r2SCAN run on Au2Sn (space group Fm-3m) finished: mean nearest-neighbour distance = 2.788 Å, lattice parameter a = 6.438 Å, Sn-site bond length averaged over the 8 nearest neighbours = 2.788 Å
r2SCAN run on ScCr2Ge2 (space group I4/mmm), -1.5% biaxial strain parallel to (001) finished: atomic volume = 16.5 Å3/atom
HSE06 run on IrCo2AgAl4 (space group C2) finished: D(E) averaged from about 0.4 eV below to about 0.4 eV above EF = 0.312 states/eV per atom
r2SCAN run on ordered LiTaSe1.5S0.5 (space group P3m1) finished: shear modulus (VRH average) = 55.09 GPa, Young's modulus (Voigt–Reuss–Hill average) = 134.2 GPa, elastic stiffness coefficient c11 = 182.5 GPa, elastic stiffness coefficient c12 = 46.10 GPa, elastic stiffness coefficient c13 = 37.08 GPa
HSE06 run on copper(I) tetracyanoborate (space group P-43m), +2% biaxial strain parallel to (110) finished: atomic volume = 16.3 Å3/atom
LDA run on Se2S (space group P1), -3.6% biaxial strain in (001), no Poisson relaxation finished: conduction-band effective mass = 0.38 m₀
PBEsol run on ordered Ba0.5Ca0.5TiO3 (space group P4/mmm) finished: calculated band gap = 1.81 eV
r2SCAN run on KIrSe2 (space group R-3m), lattice fixed to that of KIrS2 finished: harmonic average of the effective mass of holes over crystal directions = 0.714 m₀, shear modulus (VRH average) = 46.11 GPa, Young's modulus (Voigt–Reuss–Hill average) = 122.0 GPa, elastic stiffness coefficient c11 = 224.6 GPa, elastic stiffness coefficient c12 = 91.21 GPa